Simulation summary

Task: estimate the r²SCAN result for the 193Ir Mössbauer parameters of Sr2Ir3Sn in R-3m.
Answer: quadrupole splitting (Ir) -2.80 mm/s, field gradient Vzz (Ir) -18.1 ×10²¹ V/m² and field gradient's asymmetry (Ir) 0.05

Q: What does r²SCAN give for the 193Ir Mössbauer parameters of Fe6IrPt in P4/mmm?
A: The quadrupole splitting (Ir) is 0.95 mm/s, the field gradient Vzz (Ir) is 6.13 ×10²¹ V/m² and the field gradient's asymmetry (Ir) is 0.00.

Task: estimate the r²SCAN result for the 197Au Mössbauer parameters of Sr2PdAuAl4 in Amm2.
Answer: quadrupole splitting (Au) 1.91 mm/s, field gradient Vzz (Au) 16.4 ×10²¹ V/m² and field gradient's asymmetry (Au) 0.78

Q: What does r²SCAN give for the 193Ir Mössbauer parameters of VRh2Ir in Cmcm?
A: The quadrupole splitting (Ir) is 1.33 mm/s, the field gradient Vzz (Ir) is 7.51 ×10²¹ V/m² and the field gradient's asymmetry (Ir) is 0.97.

Q: What does r²SCAN give for the 193Ir Mössbauer parameters of Fe3Ir in Pmmn?
A: The quadrupole splitting (Ir) is 1.18 mm/s, the field gradient Vzz (Ir) is 7.02 ×10²¹ V/m² and the field gradient's asymmetry (Ir) is 0.76.

Q: What does r²SCAN give for the 197Au Mössbauer parameters of BaAgAu2Zn2 in P-3m1?
A: The quadrupole splitting (Au) is 1.91 mm/s, the field gradient Vzz (Au) is 18.0 ×10²¹ V/m² and the field gradient's asymmetry (Au) is 0.00.

Q: What does r²SCAN give for the 193Ir Mössbauer parameters of Ca3Ir2Ge3 in Cmcm?
A: The quadrupole splitting (Ir) is 2.33 mm/s, the field gradient Vzz (Ir) is 14.9 ×10²¹ V/m² and the field gradient's asymmetry (Ir) is 0.32.

Task: estimate the r²SCAN result for the 197Au Mössbauer parameters of Rb12Au6O in R-3.
Answer: quadrupole splitting (Au) -0.50 mm/s, field gradient Vzz (Au) -4.65 ×10²¹ V/m² and field gradient's asymmetry (Au) 0.30

Q: What does r²SCAN give for the 193Ir Mössbauer spectrum of LaMnIrSi2 in I-4m2?
A: The quadrupole splitting (Ir) is -0.45 mm/s, the field gradient Vzz (Ir) is -2.82 ×10²¹ V/m² and the field gradient's asymmetry (Ir) is 0.44.

Q: What does r²SCAN give for the 193Ir Mössbauer parameters of IrPdZnAl in P4mm?
A: The quadrupole splitting (Ir) is 0.47 mm/s, the field gradient Vzz (Ir) is 3.06 ×10²¹ V/m² and the field gradient's asymmetry (Ir) is 0.00.

Q: What does r²SCAN give for the 193Ir Mössbauer parameters of La2NiIr in Amm2?
A: The quadrupole splitting (Ir) is 2.45 mm/s, the field gradient Vzz (Ir) is 15.8 ×10²¹ V/m² and the field gradient's asymmetry (Ir) is 0.20.

Q: What does r²SCAN give for the 197Au Mössbauer parameters of ZnAu2F8 in P21/c?
A: The quadrupole splitting (Au) is -2.77 mm/s, the field gradient Vzz (Au) is -26.1 ×10²¹ V/m² and the field gradient's asymmetry (Au) is 0.09.

Q: What does r²SCAN give for the 193Ir Mössbauer parameters of ScZrNiIr in F-43m?
A: The quadrupole splitting (Ir) is 0.02 mm/s.

Q: What does r2SCAN+rVV10 give for the 197Au Mössbauer parameters of AuAlSe2 in P42/m?
A: The quadrupole splitting (Au) is -5.23 mm/s, the field gradient Vzz (Au) is -49.0 ×10²¹ V/m² and the field gradient's asymmetry (Au) is 0.19.

Q: What does r²SCAN give for the 193Ir Mössbauer spectrum of Y6IrIn2 in Amm2?
A: The quadrupole splitting (Ir) is 5.24 mm/s, the field gradient Vzz (Ir) is 33.7 ×10²¹ V/m² and the field gradient's asymmetry (Ir) is 0.24.

Q: What does r²SCAN give for the 197Au Mössbauer parameters of Ca2AuZn4Ga3 in P-4m2?
A: The quadrupole splitting (Au) is -0.37 mm/s, the field gradient Vzz (Au) is -3.50 ×10²¹ V/m² and the field gradient's asymmetry (Au) is 0.00.